Ni5P2(0001) surface [P6_3cm], terminated by 3 Ni, with Ni beneath and, on the other side, terminated by 3 Ni, with 2 P beneath / r²SCAN / average surface energy: 1.55 J/m^2 / average isotropic surface stress (positive = tensile): 1.4 N/m
La3Ir0.75Ta0.25O7 [Cmcm], random alloy / r²SCAN / mean Ir–O NN distance: 1.99 angstrom / mean Ta–O NN distance: 2.00 angstrom